Computed values

K2PtC2 (space group P-3m1) was studied in r2SCAN meta-GGA, where its r2SCAN-BTE κl ∥ a at 300 K equals 2.31 W/mK, its phonon thermal conductivity along b at 300 K from r²SCAN Boltzmann transport calculations equals 2.31 W/mK, its lattice thermal conductivity κL in the c direction at 300 K from the phonon BTE with the r2SCAN functional equals 21.07 W/mK, its phonon mean-free-path at a normalised accumulated thermal conductivity of 0.5 at 300 K (Peierls–Boltzmann equation, r²SCAN) equals 30.7 nm, its r2SCAN-BTE orientationally averaged lattice thermal conductivity at 300 K in the isotopically pure limit equals 8.62 W/mK and its relative weight of four-phonon processes in the scattering of heat-conducting phonons at 300 K (r2SCAN Boltzmann transport) equals 21.0 %. Within r2SCAN+rVV10, ZnAlAsSe (space group Pmn21) is found to have a bulk modulus B0 of 71 GPa. The (001) surface of Ba2LaPt (space group P4/nmm) was studied in r2SCAN+rVV10, where its surface energy per unit area equals 0.4 J m-2. The (11-1) surface plane of monoclinic Ba8Bi4O3 (barium bismuth oxide) (space group C2, No. 5) was studied in r2SCAN+rVV10 (remark: may be polar), where its surface energy per unit area equals 0.5 J m-2. Within r2SCAN meta-GGA, Li4Ni3Ti3O7(TeO6)(TeO3) (space group Cm) is found to have a D_calc of 4.76 g/cm³, an energy relative to competing phases of 44 meV atom⁻¹ and a crystal binding energy relative to isolated atoms of 5.10 eV per atom. Within r2SCAN+rVV10, hexagonal RbSnP (rubidium tin phosphide) (space group P6_3mc, No. 186) is found to have a heat of formation of -0.4 eV per atom. The (10-1) surface plane of monoclinic PrY3S6 (praseodymium yttrium sulfide) (space group P2_1/m, No. 11) was studied in r2SCAN+rVV10, where its surface energy per unit area equals 0.9 J m-2. monoclinic Cu2CdSnSeS3 (space group Cm, No. 8) was studied in r2SCAN+rVV10, where its D_calc equals 5.11 g/cm³, its energy relative to competing phases equals 19 meV atom⁻¹ and its crystal binding energy relative to isolated atoms equals 3.61 eV per atom. Within a calculation of effective masses (r2SCAN on HSE06+D3's structure, without spin-orbit coupling), rhombohedral AlTe (aluminum monotelluride) (space group R-3m, No. 166) is found to have an energy separation between the highest and second-highest valence bands at the VBM k-point of 1.44 eV. CaBi2Te4 (space group R-3m) was studied in rev-vdW-DF2, where its heat of formation equals -0.6 eV per atom. Within strained cells' levels (r2SCAN, without spin-orbit coupling), rhombohedral Mg2TeSe (space group R3m, No. 160) is found to have a valence-band deformation potential of 3.3 eV. Within r2SCAN+U, rhombohedral Mn3MoO6 (manganese molybdenum oxide) (space group R-3, No. 148) is found to have a shear modulus of elasticity of 50 GPa and an E-modulus of 134 GPa. Within r2SCAN meta-GGA, the (001) surface plane of D0a MoNi3 (treated as non-magnetic) is found to have a surface energy per unit area of 2.4 J m-2. Within hybrid HSE06, quasi-harmonic to first order, ZrAl4C4 (space group P-3m1) is found to have an αL (directional avg., 300 K, HSE06) of 6.0 ppm/K, a HSE06 mean CLTE, 300 K to 1000 K of 7.7 ppm/K, a HSE06 Grüneisen parameter γ at 300 K of 1.39 and a thermal pressure coefficient γV at 300 K calculated with HSE06 of 3.32 MPa/K. Within r2SCAN meta-GGA, monoclinic CaRuSi2 (calcium ruthenium silicide) (space group P2_1/m, No. 11) is found to have a heat of formation of -0.7 eV per atom. Within r2SCAN meta-GGA, trigonal TiNb2C3 (titanium niobium carbide) (space group P-3m1, No. 164) is found to have a heat of formation of -0.8 eV per atom. orthorhombic intermetallic LaRhCd3 (space group Pnma, No. 62) was studied in r2SCAN meta-GGA, where its D_calc equals 8.24 g/cm³, its energy relative to competing phases equals 69 meV atom⁻¹, its crystal binding energy relative to isolated atoms equals 2.92 eV per atom and its electronic density of states at the Fermi level N(EF) equals 0.53 per eV per atom. theta-alumina was studied in r2SCAN meta-GGA, where its r2SCAN-BTE κl ∥ a at 600 K equals 12.65 W/mK, its phonon thermal conductivity along b at 600 K from r²SCAN Boltzmann transport calculations equals 22.53 W/mK, its lattice thermal conductivity κL in the c direction at 600 K from the phonon BTE with the r2SCAN functional equals 15.03 W/mK, its phonon mean-free-path at a normalised accumulated thermal conductivity of 0.5 at 600 K (Peierls–Boltzmann equation, r²SCAN) equals 15.5 nm, its r2SCAN-BTE orientationally averaged lattice thermal conductivity at 600 K in the isotopically pure limit equals 16.87 W/mK and its relative weight of four-phonon processes in the scattering of heat-conducting phonons at 600 K (r2SCAN Boltzmann transport) equals 8.0 %. tetragonal Cd4ZnSe5 (cadmium zinc selenide) (space group I-4, No. 82) was studied in r2SCAN meta-GGA, where its bulk modulus B0 equals 54 GPa. The (113) surface plane of tetragonal intermetallic PrNi2Bi2 (space group P4/nmm, No. 129) (treated as non-magnetic) was studied in r2SCAN+rVV10, where its surface energy per unit area equals 1.0 J m-2. tetragonal intermetallic HfNiAg (space group I4mm, No. 107) was studied in r2SCAN meta-GGA, where its magnetization M equals 0.0 μ_B/atom. cubic Ba5Ir6O18 (barium iridium oxide) (space group Im-3, No. 204) was studied in r2SCAN meta-GGA, where its fraction of incident solar radiation absorbed by a flat surface equals 75 %, its T_vis (daylight, 10 nm thick film) equals 73 %, its plasmonic quality factor −ε1/ε2 at 633 nm equals 0.00, its R at 633 nm equals 26 %, its imaginary part of the interband dielectric function averaged over 800–2500 nm equals 8.8 and its average C_abs/V of a small sphere in water (λ = 700–1350 nm) equals 9.7 μm² per μm³. orthorhombic intermetallic Co3Ni5 (space group Cmmm, No. 65) was studied in r2SCAN meta-GGA, where its hyperbolic bandwidth equals 0.00 eV, its CIE 1976 a,b chroma equals 0.0, its lightness in CIE L*a*b* colour space equals 85, its a* (+ red, − green) equals 0.00, its CIE b* equals 0.0 and its lowest principal plasma energy equals 6.69 eV. Within r2SCAN meta-GGA, MgNiGe (space group Pnma) is found to have a D_calc of 5.76 g/cm³, an energy relative to competing phases of -9 meV atom⁻¹, a crystal binding energy relative to isolated atoms of 3.78 eV per atom and an electronic density of states at the Fermi level N(EF) of 0.39 per eV per atom.